Calculated properties

crystal  space group  method  result
ZrNb2C3  Immm, no. 71  r²SCAN  44 component of the elastic stiffness tensor in Voigt notation 175 GPa; 55 component of the elastic stiffness tensor in Voigt notation 242 GPa; 66 component of the elastic stiffness tensor in Voigt notation 180 GPa
Eu2Te4O11  C2/c, no. 15  r²SCAN  calculated E_g (direct) 0.38 eV; calculated E_gap with SO coupling 0.38 eV
YPd5As2  Immm, no. 71  r²SCAN  reflectance (λ = 450 nm) 42 %; reflectance (λ = 550 nm) 48 %; reflectance (λ = 633 nm) 53 %; reflectance (λ = 650 nm) 54 %
Mg4As3  I-43d  r²SCAN  ω_p 2.72 eV; root-mean-square Fermi velocity 2.55 ×10⁵ m/s; electrical resistivity times electron MFP 18.3 ×10⁻¹⁶ Ω m²